Simulation summary

Mg incorporated on the Sc sublattice in ScRh<sub>3</sub>C in #221 (1 in every 8 substituted) was studied in PBEsol, where its substitution energy E<sub>sub</sub> equals 1.15 eV.

Al incorporated on the Ti sublattice in delta′-Ti<sub>2</sub>N in #141 (25% Al-doped) was studied in LDA, where its density of electronic states g(E) within roughly 0.4 eV on either side of the Fermi level equals 0.507 states/eV per atom.

Sn incorporated on the Hf sublattice (site 4 of 5) in Hf<sub>5</sub>TiNbN<sub>7</sub> in #160 (20% Sn-doped) was studied in r2SCAN-L, where its density of electronic states g(E) within roughly 0.4 eV on either side of the Fermi level equals 0.262 states/eV per atom.

ordered Mo<sub>0.75</sub>W<sub>0.25</sub>O<sub>3</sub> in #8 was studied in r2SCAN+rVV10, where its average distance between Mo and its 4 nearest neighbours equals 1.830 Å and its average distance between W and its 4 nearest neighbours equals 1.843 Å.

Within r²SCAN, a neutral H interstitial in LiH2SeI in Pmma (40-atom cell) is found to have a max. displacement of host atoms of 1.955 Å.

A neutral Co-on-Ru antisite (site 2 of 3) in Ru5CoAl6 in P4/mmm (24-atom cell) was studied in r²SCAN, where its mean radial displacement of the defect's first coordination shell (positive outward) equals -0.022 Å and its max. displacement of host atoms equals 0.030 Å.

Within EAM (force field), Ag2Cu3 in P4/nmm (remark: doubtful: it relaxed to a cell whose proportions differ from the given one's by over 8%; without LO-TO splitting) is found to have a maximum zone-center phonon frequency (no LO-TO splitting) of 245 cm^-1.

The (110) surface plane of tetrataenite (FeNi) (film 7.0 angstroms in thickness) was studied in PBEsol, where its nearest-neighbor distance averaged over all atoms equals 2.432 Å, its film thickness measured between the outermost atomic centers equals 5.214 Å and its min. internuclear distance equals 2.424 Å.

A two-dimensional (2D) nanosheet of CuZnBi in #63 (layer count 1) was studied in HSE06+D3(BJ) (remark: doubtful: it includes the strain energy of another functional's geometry), where its E<sub>f</sub> equals 0.14 eV/atom.

Within HSE06, Sc<sub>4</sub>FeZn<sub>3</sub> in #123 is found to have a density of electronic states g(E) within roughly 0.2 eV on either side of the Fermi level of 0.506 states/eV per atom.

InSb2S4F in C2/m was studied in r2SCAN+D3(BJ), where its hole effective mass m<sub>h</sub>* harmonically averaged over directions equals 1.168 m₀.

HfWAg in #129 was studied in PET-OMat-S (machine-learned potential), where its volume equals 18.1 Å^3/atom.

Within HSE06, K<sub>2</sub>TlPO<sub>4</sub> in #121 is found to have an E<sub>f</sub> of -2.00 eV/atom.

the (10-11) Eu surface in #194 (film 11.6 angstroms in thickness) was studied in HSE06, where its vacuum work function equals 2.63 eV. In the lab, Eu (bcc, Im-3m) shows a work function of 2.5 eV.

the (101) MoIr surface in #123 (film 8.9 angstroms in thickness) was studied in HSE06, where its calculated bandgap energy equals 0.00 eV. Experimentally, bulk MoIr (Pmma) has a band gap of 0 eV (a metal, no gap).

A two-dimensional (2D) nanosheet of ZrSn<sub>2</sub>S<sub>2</sub>Se<sub>4</sub> in #8 (thickness of 2 layers) was studied in LDA, where its calculated bandgap energy equals 0.26 eV.